Nb gate on amorphous HfO<sub>2</sub> | DFT-r2SCAN (remark: a learned potential made the glass; this method failed a lab check: effective work function on HfO₂) | Φ<sub>m</sub>,eff: 3.738 eV
BaHf gate on amorphous HfO<sub>2</sub> | DFT-r2SCAN (remark: a learned potential made the glass; this method failed a lab check: effective work function on HfO₂) | Φ<sub>m</sub>,eff: 3.375 eV
crystalline W3TaC4 on amorphous Al2O3 with 4.5 O/nm² between them | DFT-r2SCAN (remark: a learned potential made the glass; this method failed its lab check) | Φ<sub>m</sub>,eff: 4.426 eV
Al<sub>3</sub>Ni gate on amorphous HfSiO<sub>4</sub> | DFT-r2SCAN (remark: a learned potential made the glass; this method failed a lab check: effective work function on HfO₂) | Φ<sub>m</sub>,eff: 4.033 eV
crystalline Hf<sub>3</sub>AlC<sub>4</sub> gate on amorphous ZrO<sub>2</sub> | DFT-r2SCAN (remark: a learned potential made the glass; this method failed its lab check) | Φ<sub>m</sub>,eff: 4.625 eV
crystalline RuTa gate on amorphous HfO<sub>2</sub>, with 4.5 O/nm² at the interface | DFT-r2SCAN (remark: a learned potential made the glass; this method failed its lab check) | Φ<sub>m</sub>,eff: 4.388 eV
crystalline MoWN<sub>2</sub> gate on amorphous HfSiO<sub>4</sub>, with 2 O/nm² at the interface | DFT-r2SCAN (remark: a learned potential made the glass; this method failed its lab check) | Φ<sub>m</sub>,eff: 4.654 eV
Zr3Be on amorphous SiO2 | DFT-r2SCAN (remark: a learned potential made the glass) | Φ<sub>m</sub>,eff: 3.566 eV | work function of the separated electrode: 3.348 eV | unrelaxed work of separation: 3.049 J/m²
crystalline Hf<sub>3</sub>MoC<sub>4</sub> gate on amorphous HfO<sub>2</sub>, with 4.5 O/nm² at the interface | DFT-r2SCAN (remark: a learned potential made the glass; this method failed its lab check) | Φ<sub>m</sub>,eff: 3.773 eV
crystalline Nb3Sc on amorphous ZrO2 with 2 O/nm² between them | DFT-r2SCAN (remark: a learned potential made the glass; this method failed its lab check) | Φ<sub>m</sub>,eff: 3.750 eV
NbW gate on amorphous SiO<sub>2</sub> | DFT-r2SCAN (remark: a learned potential made the glass) | Φ<sub>m</sub>,eff: 3.802 eV | work function of the separated electrode: 3.716 eV
W<sub>3</sub>Tl gate on amorphous HfO<sub>2</sub> | DFT-r2SCAN (remark: a learned potential made the glass; this method failed a lab check: effective work function on HfO₂) | Φ<sub>m</sub>,eff: 4.210 eV